Calculated properties

Formula & Space group & Method & Remark & Formation energy per atom [eV/atom] \\
\hline
KSbCl$_{4}$ & C2/m, monoclinic & SevenNet-0+D3(BJ) (machine-learned potential) & - & -1.41 \\
Na2LiPSe4 & I-4 & r2SCAN & - & -0.91 \\
CuInGaTe$_{4}$ & P222, orthorhombic & r2SCAN & - & -0.30 \\
HfTi$_{2}$C$_{2}$ & P3m1, trigonal & HSE06 & doubtful: it includes the strain energy of another functional's geometry & -0.82 \\
silicon ditelluride & P2$_{1}$/c, monoclinic & r2SCAN+D3(BJ) & - & -0.07 \\
CaCuAuSn$_{2}$ & P1, triclinic & HSE06 & doubtful: it includes the strain energy of another functional's geometry & -0.41 \\
Sr2TiOsO6 & Fm-3m & optB86b-vdW & - & -2.70 \\
TaAg$_{6}$Sb & P4/mmm, tetragonal & r2SCAN & - & 0.32 \\
PbBi2Ta2O9 & I4/mmm & WC & doubtful: it includes the strain energy of another functional's geometry & -2.10 \\
Tl$_{2}$BiO$_{5}$ & C2/c, monoclinic & MACE-MPA-0 (machine-learned potential) & - & -0.93 \\
GaB$_{3}$N$_{3}$P & Amm2, orthorhombic & PBEsol & - & -0.40 \\
LuScNb$_{2}$Si$_{2}$ & Ima2, orthorhombic & PBEsol & - & -0.67 \\